First-principles data

## amorphous SiO2 with an amorphous Al2O3 overlayer, interstitial H (charge -1; 5.4 Å into the amorphous Al2O3 from the interface; nearest its centre are H at 0.0 Å, Al at 1.6 Å and Al at 1.9 Å) in a stack
PBEsol on HSE06 geometries results
remark: atoms' shifts narrowly missed their lab check; one small model of the interface; includes a wider rearrangement of the stack; atoms move off their sites
initial-state Al 2p binding-energy shift caused by the defect (one atom 1.6 Å from the defect's centre): -1.03 eV
initial-state Al 2p binding-energy shift caused by the defect (one atom 1.9 Å from the defect's centre): -0.83 eV
initial-state O 1s binding-energy shift caused by the defect (one atom 2.4 Å from the defect's centre): -0.81 eV
initial-state O 1s binding-energy shift caused by the defect (one atom 2.5 Å from the defect's centre): -1.28 eV
initial-state O 1s binding-energy shift caused by the defect (one atom 2.6 Å from the defect's centre): -0.34 eV
initial-state O 1s binding-energy shift caused by the defect (one atom 2.7 Å from the defect's centre): -0.72 eV